DFT results

Crystal; Space group; Theory; Volume [A^3/atom]
ordered RbIrPtGe₀.₇₅Si₀.₂₅As; C2; r2SCAN; 23.1